Simulation summary

* Ir1 S2 Y3 [I4/mmm]: r2SCAN bulk modulus B0 90 GPa
* Al1 Fe1 V6 [Pm-3]: r2SCAN bulk modulus B0 170 GPa
* Ba1 Cu2 F8 [C2]: r2SCAN bulk modulus B0 31 GPa
* As4 Cr1 Pt3 Sr2 [P-4m2]: r2SCAN bulk modulus B0 101 GPa
* C22H32N4O4 [P-1]: r2SCAN+rVV10 bulk modulus B0 13 GPa
* Ba3 Nb2 S7 [I4/mmm]: r2SCAN+rVV10 bulk modulus B0 77 GPa
* La3 N1 Sb1 [P4/mbm]: r2SCAN+rVV10 bulk modulus B0 80 GPa
* Au2 In1 Mg2 [P4/mbm]: r2SCAN bulk modulus B0 79 GPa
* Ag1 Ca4 Pd3 [P4/mmm]: r2SCAN bulk modulus B0 56 GPa
* F6 Ge1 Pt1 [C2/m]: r2SCAN+rVV10 bulk modulus B0 41 GPa
* Mg1 Ni1 Tb1 [Cmcm]: r2SCAN bulk modulus B0 60 GPa
* Bi1 Ni2 O6 Sc1 [R3]: r2SCAN+U bulk modulus B0 171 GPa
* Ag1 Ge2 Sr1 Zn1 [I-4m2]: r2SCAN bulk modulus B0 66 GPa
* O8 P2 Ti1 V1 [P1]: r2SCAN+U bulk modulus B0 142 GPa
* In3 Ni2 Y2 [C2/m]: r2SCAN bulk modulus B0 88 GPa
* HfFe6Ge4Si2 [P6/mmm]: r2SCAN bulk modulus B0 154 GPa
* Hf1 Pb1 Se4 Tl2 [C2/c]: r2SCAN+rVV10 bulk modulus B0 44 GPa
* B1 Fe4 Lu1 [P6/mmm]: r2SCAN bulk modulus B0 161 GPa
* B2 Dy1 Fe2 [I4/mmm]: r2SCAN bulk modulus B0 144 GPa
* As4 Ba3 H2 O14 [C2/c]: r2SCAN bulk modulus B0 44 GPa
* Mg2 Ni1 Pd1 [P4/mmm]: r2SCAN bulk modulus B0 102 GPa
* La1 Mn1 Ni1 Si2 [I-4m2]: r2SCAN bulk modulus B0 110 GPa
* La2Zn3InAl4 [P-4m2]: r2SCAN bulk modulus B0 75 GPa
* Al1 Ca2 Ge2 [C2/m]: r2SCAN bulk modulus B0 50 GPa